1. HfF4(100) with one added HfF4 unit, reaction Hf* + 4 F* + 3 CH3OH(g) → HfF(OCH3)3(g) + 3 HF(g) at the added Hf atom (originally bonded to 6 F), 1.52 nm² cell: RPBE//r²SCAN+rVV10 (remark: r2SCAN+rVV10 missed its lab check on which materials etch) overall reaction energy per atom removed 1.35 eV
2. gaseous Si(OMe)3(Me-amd), name: (N,N'-dimethylacetamidinato)trimethoxysilane: PBE0-D3(BJ)//ωB97X-D3(BJ) (remark: not checked against measurements; the ion is at best metastable; a dipole-bound anion wouldn't show in this basis) adiabatic electron affinity -0.45 eV
3. reaction Ru(dmbd)(CO)3* → Ru(CH3C(CH2)C(CH2)CH2)(CO)3* + H* on Al-terminated RuAl(100) precovered with 22.3 Ru per nm², 1.61 nm² cell, dmbd: 2,3-dimethylbutadiene: optB88-vdW//rev-vdW-DF2 (remark: the same calculation in rev-vdW-DF2 missed its lab check on clean surfaces' barriers; the search may have missed a lower arrangement of the layer) energy of the transition state relative to the gas-phase reactant -4.91 eV
4. α-cristobalite SiO2(101) with 4.9 single silanols per nm², band of the rock of CH3 bonded to N (mixed with the antisymmetric deformation of CH3 bonded to N; the highest in wavenumber of 3 such; 3 modes per cell) at the reacting site after the step Zn-O-H* + Hf(NMe2)4 → Zn-O-Hf(NMe2)3* + HNMe2 (earlier: ZnMe2 binds at O-H and loses Me as CH4, then H2O replaces the grafted group's Me with OH, releasing CH4), 1.6 nm² cell: PBEsol (remark: not checked against measurements; the product may have lower forms; rough, from few k-points) infrared intensity (per cell, summed over both in-plane directions) 85 km/mol
5. hexagonal La2O3 (P-3m1), interstitial O next to interstitial O, charge -2, on the O site with 6 La at 2.73 Å, atom: O with 6 La at 2.50 to 2.62 Å and 8 O at 2.65 to 3.10 Å, part of the defect: r²SCAN ΔSCF (remark: such values missed their lab check) core-level O 1s binding-energy shift (relative to the mean over O's sites in the perfect crystal) -1.22 eV, initial-state part of the O 1s shift (relative to the mean over O's sites in the perfect crystal) -1.19 eV, final-state (screening) part of the O 1s shift (relative to the mean over O's sites in the perfect crystal) -0.03 eV
6. CF2 adsorbed on H-terminated diamond(111) (one H per surface C), non-dissociative adsorption, θ = 1.14 nm⁻²: RPBE-D3//r²SCAN+rVV10 (remark: not checked against measurements) adsorption energy (negative if bound) -0.11 eV
7. outward diffusion of H at the Ru(10-11) surface, 1.5 H atoms/nm², from its most stable site 2.15 to 4.3 Å deep to that up to 2.15 Å deep: BEEF-vdW on rescaled rev-vdW-DF2 geometries (remark: the same calculation in rev-vdW-DF2 missed its lab check) overall barrier (without zero-point energy) 0.49 eV
8. InP (F-43m), Si on P's site at the In core of the perfect 60° dislocation, Burgers vector 1/2⟨110⟩, line along ⟨110⟩, glide plane (111), core structure: glide set, with a 5/7 ring and a single period, one defect per 16.7 Å of line: HSE06 on r²SCAN geometries (remark: the same calculation in r2SCAN missed its lab check in Si; includes the potential of a charged line, which depends on the cell) binding energy to the dislocation (positive if they attract, Fermi level 0.24 eV above the valence band) 0.93 eV, binding energy to the dislocation (positive if they attract, Fermi level 1.2 eV above the valence band) 0.73 eV
9. beta-Ga2O3, beryllium substituting for gallium paired with chlorine substituting for oxygen (Be(Ga)–Cl(O)), q = +1, S = 1/2, Ga site (4 O neighbors, d_avg = 1.84 Å) and O site (3 Ga neighbors, d_avg = 1.91 Å), point group ~C1: HSE06 net spin on all the Be atoms -0.01 electrons, net spin on all the Cl atoms 0.02 electrons, net spin on all the Ga atoms -0.02 electrons, net spin on all the O atoms 1.01 electrons
10. alpha-Al2O3 (R-3c), Hf on Al's site next to Y on Al's site, charge -1, atom: Y with 6 O at 2.08 to 2.36 Å, part of the defect: r2SCAN Bader charge of Y (ground state) 1.98 e
11. gaseous SiMe3(SMe), name: (methanethiolato)trimethylsilane: binary-encounter-Bethe (BEB) theory on G0W0 levels//ωB97X-D3(BJ) (remark: not checked against measurements) electron energy at the peak of the ionization cross section 66 eV
12. monoclinic HfO2 (P21/c), S on O's site next to Ta on Hf's site, charge 0, spin 1/2, on the O site with 3 Hf at a mean 2.08 Å, about C1 symmetry, nucleus: S with 1 Ta at 2.32 Å, 2 Hf at 2.38 to 2.53 Å and 1 O at 2.66 Å, part of the defect, 2.32 Å from the atom with the most spin: HSE06 (remark: the isotropic part lacks core polarization) principal ³³S hyperfine value (smallest in size) -5.25 MHz, principal ³³S hyperfine value (middle in size) -8.15 MHz, principal ³³S hyperfine value (largest in size) -9.89 MHz
13. Langmuir–Hinshelwood step between Rh(hfac)* and H* forming Rh* and Hhfac* on Rh(100), Hhfac: hexafluoroacetylacetone (enol), hfac: hexafluoroacetylacetonate: harmonic transition-state theory on rev-vdW-DF2 (remark: this method missed its lab check on barriers; a bond is so stretched that an adsorbate may be little more than its pieces) log10 of the forward rate constant in s⁻¹ (200 °C, per site at unit coverages) 1.2, log10 of the forward rate constant in s⁻¹ (300 °C, per site at unit coverages) 3.3, log10 of the forward rate constant in s⁻¹ (400 °C, per site at unit coverages) 4.8
14. an O vacancy with added H near the interface of amorphous La2O3 on amorphous SiO2, 6.0 Å into the amorphous SiO2 from interface 1: TASK (remark: one site in one model; the passivant doesn't stay bonded at the defect; includes a wider rearrangement of the stack; its depth differs with its charge; the same calculation in HSE06 missed its lab check) transition level above valence band of amorphous La2O3 (+3/+1) 0.17 eV
15. AlN(0001), with three F for every four top Al atoms, surface Al atom (bonded to F and 3 N; 1.7 Å below the adsorbate-free surface's top heavy atom; one of 2 alike) beside intact adsorbed MoO2Cl2, coverage 1.00 per nm²: HSE06 ΔSCF on r²SCAN+rVV10 geometries (remark: its lab check passed, but had no case like this; the slab has an unscreened polarization field; the slab's own field lowers the top's lines by roughly 0.55 eV against the substrate's; a bond of the surface opens) core-level Al 2p3/2 binding-energy shift (relative to the substrate's own line) -0.52 eV
16. reaction CO* → C* + O* on Si/Ti-terminated C54-TiSi2(131) (axes a < b < c): harmonic transition-state theory on r²SCAN+rVV10//rev-vdW-DF2 (remark: the same calculation in rev-vdW-DF2 missed its lab check on barriers; the surface itself rearranges) log10 of the backward rate constant in s⁻¹ (300 °C, per site at unit coverages) -7.2